{"compound": "Ta(HBr)N* on the N-terminated ε-TaN(10-11) surface", "method": "RPBE//rev-vdW-DF2", "remark": "the same calculation in rev-vdW-DF2 missed its lab check", "E_f (vs. Ta(s), HBr(g), NH3(g), H2(g)) [eV]": -0.21}
{"compound": "nitrogen incorporated in place of oxygen in an amorphous oxide of In, Ga and Zn in the atomic ratio 1:2:1", "system": "at an O site originally bonded to Ga at 1.84 Å, Zn at 1.92 Å, In at 2.10 Å, Fermi level at the conduction band minimum, against ½N2 and ½O2", "method": "HSE06", "remark": "a learned potential made the glass; not checked against measurements, and a related check on crystals missed; one site in one model; includes a lasting rearrangement of the glass", "formation energy in charge state -1 [eV]": 3.90}
{"compound": "interstitial oxygen in amorphous indium gallium zinc oxide (In:Ga:Zn = 1:1:4)", "system": "at a site where it rests at charge 0 as a peroxide ion, with O bonded to Zn at 1.94 Å, Zn at 1.94 Å, In at 2.54 Å, and O bonded to In at 2.12 Å, Zn at 2.21 Å, Fermi level at the conduction band minimum, against ½O2", "method": "HISS", "remark": "a learned potential made the glass; not checked against measurements, and a related check on crystals missed; one site in one model", "formation energy in charge state 0 [eV]": 0.84, "formation energy in charge state -2 [eV]": -1.92}
{"compound": "c-CH(SiCl2)CHCHCHCH adsorbed on HfSi(210) with Si termination (cell axes b < c < a)", "method": "rev-vdW-DF2", "remark": "this method missed its lab check", "formation energy relative to HCl(g), SiH4(g), CH4(g) and H2(g) [eV]": 1.97}
{"compound": "RhCl2 on Si-precovered Rh(111) (15.9 Si/nm²)", "system": "1.01 nm² cell", "method": "optB88-vdW//rev-vdW-DF2", "remark": "the same calculation in rev-vdW-DF2 missed its lab check on clean surfaces; a bond is so stretched that an adsorbate may be little more than its pieces", "formation energy relative to Rh(s), HCl(g) and H2(g) [eV]": -2.02, "adsorption energy difference from the bare surface (positive if weaker) [eV]": -0.65}
{"compound": "CH3CHCHC on Si-terminated CoSi2(111)", "method": "r²SCAN+rVV10//rev-vdW-DF2", "remark": "the same calculation in rev-vdW-DF2 missed its lab check", "formation energy relative to CH4(g) and H2(g) [eV]": 4.53}
{"compound": "CH3NHCCH2 adsorbed on the Ru(0001) surface", "method": "optB88-vdW//rev-vdW-DF2", "remark": "the same calculation in rev-vdW-DF2 missed its lab check", "E_f [CH4(g)/NH3(g)/H2(g) reference] [eV]": 1.87}
{"compound": "V_O near the a-Al2O3/a-InGa3Zn2O8 interface", "system": "4.0 Å into the amorphous InGa3Zn2O8 from interface 1, at a site bonded to 2 Ga + 1 In, Fermi level at the VBM of amorphous InGa3Zn2O8, against O2 molecules", "method": "HISS", "remark": "one site in one model; a nearby site is lower; a lower state of another sort isn't counted; not converged with the cell's size; a lower structure may be missing; not checked against measurements", "defect formation energy in charge state +2 [eV]": -2.00}
{"compound": "self-trapped holes (a peroxide at charge +2) in amorphous In-Ga-Zn oxide (In:Ga:Zn = 1:3:2)", "system": "on atoms within a few Å of an O site at the top of the valence band, originally bonded to Zn at 1.90 Å, Zn at 1.91 Å, In at 2.06 Å, Fermi level at the conduction band minimum, against the perfect film", "method": "HSE06", "remark": "a learned potential made the glass; not checked against measurements, and a related check on crystals missed; one site in one model", "formation energy in charge state +2 [eV]": 4.49}
{"compound": "CCH2CH2CHCCH2CHC adsorbed on the Ir(211) surface", "method": "r²SCAN+rVV10//rev-vdW-DF2", "remark": "the same calculation in rev-vdW-DF2 missed its lab check", "formation energy relative to CH4(g) and H2(g) [eV]": 6.49}
{"compound": "nitrogen incorporated in place of oxygen in an amorphous oxide of In, Ga and Zn in the atomic ratio 2:2:1", "system": "at an O site originally bonded to In at 2.10 Å, In at 2.11 Å, In at 2.16 Å, In at 2.65 Å, Fermi level at the conduction band minimum, against ½N2 and ½O2", "method": "r2SCAN", "remark": "a learned potential made the glass; not checked against measurements, and a related check on crystals missed; one site in one model", "formation energy in charge state +1 [eV]": 5.49, "formation energy in charge state -1 [eV]": 3.68}
{"compound": "CH3C(CH)OH on Al-terminated RuAl(100)", "method": "RPBE//rev-vdW-DF2", "remark": "the same calculation in rev-vdW-DF2 missed its lab check; some starts fell apart, so it may be short-lived", "E_f [CH4(g)/H2O(g)/H2(g) reference] [eV]": 3.51}
{"compound": "Al(EtCp)I adsorbed on Al/Ni-terminated NiAl(110)", "method": "optB88-vdW//rev-vdW-DF2", "remark": "the same calculation in rev-vdW-DF2 missed its lab check; some starts fell apart, so it may be short-lived", "E_f (vs. Al(s), CH4(g), HI(g), H2(g)) [eV]": 4.01}
{"compound": "interstitial H near the interface of h-BN on monolayer MoS2", "system": "3.6 Å into the h-BN from interface 2, bonded to 1 N at charge +1, bonded to 2 B at charge -1, Fermi level at the VBM of monolayer MoS2, against H2 molecules", "method": "r²SCAN+rVV10", "remark": "one site in one model; not converged with the cell's size; not checked against measurements", "defect formation energy in charge state 0 [eV]": 2.53, "defect formation energy in charge state -1 [eV]": 4.10}
{"compound": "adsorbed PH2 on Ni/Si-terminated NiSi(111)", "method": "r²SCAN+rVV10//rev-vdW-DF2", "remark": "the same calculation in rev-vdW-DF2 missed its lab check", "formation energy relative to PH3(g) and H2(g) [eV]": -1.27}
{"compound": "BHN(C(CH3)(NCH3))(CH3) adsorbed on Co(0001)", "method": "rev-vdW-DF2", "remark": "this method missed its lab check", "formation energy relative to BH3(g), NH3(g), CH4(g) and H2(g) [eV]": 1.27}
{"compound": "fluorine incorporated in place of oxygen in an amorphous oxide of In, Ga and Zn in the atomic ratio 2:1:3", "system": "at an O site originally bonded to Zn at 1.88 Å, Zn at 1.92 Å, In at 2.04 Å, Fermi level at the conduction band minimum, against ½F2 and ½O2", "method": "HSE06 (relaxed in HSE06)", "remark": "a learned potential made the glass; not checked against measurements; one site in one model", "formation energy in charge state +1 [eV]": -1.03}
{"compound": "Al(CH3)2 adsorbed on the Mo(111) surface", "method": "optB88-vdW//rev-vdW-DF2", "remark": "the same calculation in rev-vdW-DF2 missed its lab check", "formation energy relative to Al(s), CH4(g) and H2(g) [eV]": -1.09}
{"compound": "one H substituting for O in amorphous In-Ga-Zn oxide (In:Ga:Zn = 2:3:1)", "system": "mean over sites, Fermi level at the conduction band minimum, against ½O2 and ½H2", "method": "DD-PBE0", "remark": "a learned potential made the glass; not checked against measurements; some of its traps are shallow in r2SCAN, and may ionise in a larger cell", "formation energy in charge state -1 [eV]": 4.09}
{"compound": "self-trapped holes (a peroxide at charge +2) in amorphous In-Ga-Zn oxide (In:Ga:Zn = 1:3:6)", "system": "on atoms within a few Å of an O site at the top of the valence band, originally bonded to Zn at 1.96 Å, Zn at 1.96 Å, Zn at 2.02 Å, Zn at 2.04 Å, Fermi level at the conduction band minimum, against the perfect film", "method": "HISS", "remark": "a learned potential made the glass; not checked against measurements, and a related check on crystals missed; a single hole may be bound too weakly; one site in one model; a lower form of another sort isn't counted", "formation energy in charge state +1 [eV]": 2.66}
{"compound": "chlorine incorporated in place of oxygen in an amorphous oxide of In, Ga and Zn in the atomic ratio 3:1:1", "system": "at an O site originally bonded to Zn at 2.00 Å, Zn at 2.06 Å, In at 2.12 Å, In at 2.21 Å, Fermi level at the conduction band minimum, against ½Cl2 and ½O2", "method": "HSE06 (relaxed in HSE06)", "remark": "a learned potential made the glass; not checked against measurements; one site in one model", "formation energy in charge state +1 [eV]": 1.52}
{"compound": "CH3CHCH(ads) on Si-terminated WSi2(112), tetragonal phase", "method": "rev-vdW-DF2", "remark": "this method missed its lab check", "formation energy relative to CH4(g) and H2(g) [eV]": 2.10}
{"compound": "adsorbed SiFCH3 on Si/Ti-terminated Ti5Si3(0001)", "method": "rev-vdW-DF2", "remark": "this method missed its lab check; the program warned about an electronic state", "formation energy relative to CH4(g), SiH4(g), HF(g) and H2(g) [eV]": -2.34}
{"compound": "CH3O on the Si-terminated PtSi(011) surface (axes b < a < c)", "method": "rev-vdW-DF2", "remark": "this method missed its lab check", "E_f [CH4(g)/H2O(g)/H2(g) reference] [eV]": -0.47}